Formula	Symmetry	Case	Theory	Static dielectric constant
InSbO<sub>3</sub>	R3m, #160	at 1.5 GPa	r²SCAN	9.1